DFT results

Nb2V4O9 [P-3c1] was studied in r2SCANh, where its maximum magnetic moment on an individual atom equals 1.91 μB and its saturation magnetic polarisation Js equals 0.00 T.

ZnCoS2 [P-4m2] was studied in r2SCAN+rVV10, where its maximum magnetic moment on an individual atom equals 2.24 μB, its saturation magnetic polarisation Js equals 0.00 T and its ferromagnetic stabilization energy relative to the lowest competing magnetic order equals -139 meV per magnetic atom.